Compound, Space group, Method, Result
BaBi4In3, C2/m, r²SCAN+rVV10, real part of the dielectric constant at a wavelength of 633 nm -11; ε2 at 633 nm 26
AuS, C2/m, r²SCAN+SOC, r2SCAN+SOC band gap 0.19 eV
W2Ir2PtB5, Imm2, r2SCAN, lightness (L*) 75; color coordinate a* 5; CIELAB b* -1; CIELAB chroma C* 5
CSScY, R3m, r2SCAN, D(EF) 0.011 per eV per atom